Calculated properties

Q: What does r2SCAN meta-GGA give for LaAuAl (P-6m2)?
A: The La 5d orbital occupancy per atom is 2.2, the band center ε_5d − EF of occupied La states is -2.40 eV, the La 4f orbital occupancy per atom is 0.2, the band center ε_4f − EF of occupied La states is -1.69 eV, the Au 5d orbital occupancy per atom is 9.5 and the band center ε_5d − EF of occupied Au states is -5.01 eV.

Q: What does r2SCAN meta-GGA give for Y4AgSe2S (P2/m)?
A: The average volume of silver atoms by Bader partitioning is 34.0 Å³, the average volume of yttrium atoms by Bader partitioning is 16.2 Å³, the average volume of selenium atoms by Bader partitioning is 31.9 Å³ and the average volume of sulfur atoms by Bader partitioning is 28.5 Å³.

Q: What does r2SCAN meta-GGA give for BaAg3Sn2 (C2/m)?
A: The zz component of the Ba electric-field-gradient tensor in its principal axis system is -2.47 ×10²¹ V/m², the EFG asymmetry parameter η at the Ba site is 0.15, the Ba quadrupolar coupling constant CQ (absolute value) is 14.1 MHz and the highest-frequency Ba NQR line is 7.09 MHz.

Task: estimate the r2SCAN meta-GGA result for ScTi2SnN (P4/mmm).
Answer: R at λ = 450 nm 41 %, R at λ = 550 nm 47 %, R at λ = 633 nm 52 % and R at λ = 650 nm 51 %

Task: estimate the r2SCAN+U result for RbMn2PuI8 (P-3).
Answer: nearest-neighbour bond length d(Mn–I) 2.64 Å, nearest-neighbour bond length d(Pu–I) 3.12 Å and nearest-neighbour bond length d(Rb–I) 4.34 Å

Task: estimate the r2SCAN meta-GGA result for ZrIr (Pnma).
Answer: rigidity modulus 56.2 GPa, tensile modulus 153 GPa, Poisson ratio (ν) 0.36, density 12.8 g/cm³, modulus of hydrostatic compression 183 GPa and universal anisotropy factor AU 0.70

Task: estimate the r2SCAN meta-GGA result for PdPt5Ag2 (I4/mmm).
Answer: rigidity modulus 56.0 GPa, tensile modulus 154 GPa, Poisson ratio (ν) 0.37, density 17.2 g/cm³, modulus of hydrostatic compression 200 GPa and universal anisotropy factor AU 0.95

Q: What does r2SCAN+U give for La5FeRe3O16 (P-1)?
A: The second-order elastic constant C11 is 234 GPa, the second-order elastic constant C12 is 120 GPa, the second-order elastic constant C13 is 119 GPa, the second-order elastic constant C22 is 232 GPa, the second-order elastic constant C23 is 116 GPa and the second-order elastic constant C33 is 190 GPa.

Task: estimate the r2SCAN meta-GGA result for Sc8As3SeS4 (R-3m).
Answer: real part of the dielectric constant at a wavelength of 633 nm 3.0 and ε2 at 633 nm 4.2

Q: What does r2SCAN+U give for Cs2Cu3VF12 (C2/m)?
A: The electron effective mass along b is 1.9 m_e and the electron effective mass at 2° from the a axis is 7.2 m_e.

Task: estimate the r2SCAN+U result for CaMnB2O5 (P21/c).
Answer: rigidity modulus 45.1 GPa, tensile modulus 118 GPa, Poisson ratio (ν) 0.31, density 3.34 g/cm³, modulus of hydrostatic compression 102 GPa and universal anisotropy factor AU 0.49

Task: estimate the r2SCAN meta-GGA result for Ta3Pd2Pt2 (Cmmm).
Answer: Pd–Pd nearest-neighbor distance 2.60 Å, nearest-neighbour bond length d(Pd–Pt) 2.70 Å, nearest-neighbour bond length d(Ta–Pd) 2.76 Å and Ta–Ta nearest-neighbor distance 2.78 Å

Task: estimate the r2SCAN meta-GGA result for URhAl (P-62m).
Answer: 400–700 nm absorption cross section per volume of a sphere in water in the small-particle limit 13 μm²/μm³ and 700–1350 nm absorption cross section per volume of a sphere in water in the small-particle limit 4.0 μm²/μm³

Q: What does r2SCAN+rVV10 give for Sn6PSe3S2 (C2/m)?
A: The mean atomic volume is 24.8 Å³ per atom.

Q: What does r2SCAN+rVV10 shifted to the HSE06 gap give for RaSr2Sb2 (P-3m1)?
A: The refractive index at 589 nm (E ⊥ c) is 3.35 and the refractive index along the c axis at 589 nm is 3.26.

Task: estimate the r2SCAN meta-GGA result for PrNHCl (P6_3mc).
Answer: H quadrupolar coupling constant CQ (absolute value) 0.255 MHz, highest-frequency H NQR line 0.191 MHz, zz component of the Cl electric-field-gradient tensor in its principal axis system 2.00 ×10²¹ V/m², EFG asymmetry parameter η at the Cl site 0.00, Cl quadrupolar coupling constant CQ (absolute value) 3.95 MHz and highest-frequency Cl NQR line 1.98 MHz

Task: estimate the r2SCAN+U result for RaCoPoO6 (C2).
Answer: E above hull 30 meV atom⁻¹, density 6.90 g/cm³ and formation energy per atom including spin-orbit coupling -1.344 eV/atom

Task: estimate the r2SCAN meta-GGA result for FeCo2GaN (P4/mmm).
Answer: highest spin moment in any atom-centred sphere 2.13 μ_B

Task: estimate the r2SCAN meta-GGA result for NaC2O3N2H3 (P21/m).
Answer: electron DOS mass mde 7.3 m_e, 300 K effective density of conduction-band states NC 5e+20 cm^-3, splitting between the lowest and second-lowest conduction bands 0.00 eV, valence-band hole effective mass 2.1 m_e, hole density-of-states effective mass 2.2 m_e and effective density of states for holes at T = 300 K 8.2e+19 cm^-3

Q: What does r2SCAN meta-GGA give for Sc2AsTe (R3m)?
A: The formation energy per atom is -1.47 eV/atom.

Q: What does r2SCAN shifted to the HSE06 gap+SOC give for BiAuS2 (P1)?
A: The static index of refraction (electronic only) is 3.30, the high-frequency dielectric constant ε∞ is 10.9, the refractive index at a wavelength of 589 nm is 3.94, the long-wavelength refractive-index anisotropy is 0.157, the birefringence value (Δn) at λ = 589 nm is 0.362 and the direct optical absorption onset E_onset at 1 μm⁻¹ is 1.40 eV.

Q: What does r2SCAN meta-GGA give for KAsBrF3 (P-1)?
A: The E above hull is 0.0 meV atom⁻¹, the cohesion energy is 3.49 eV/atom and the density is 3.43 g/cm³.

Q: What does r2SCAN meta-GGA give for ScCu2 (I4/mmm)?
A: The plasma energy ħω_p is 4.71 eV, the Fermi velocity vF (rms) is 5.87 ×10⁵ m/s, the bulk resistivity × electron mean free path is 14.0 ×10⁻¹⁶ Ω m², the ωp,min is 4.18 eV, the ωp,max is 4.95 eV and the ρλ along the most favorable axis is 13.2 ×10⁻¹⁶ Ω m².

Q: What does r2SCAN+SOC give for Ge2Nb2O7 (P2_1)?
A: The spin splitting of the valence band is 0.00 meV, the spin splitting ΔCB is 0.00 meV and the linear spin-splitting coefficient of the conduction band is 0.06 eV Å.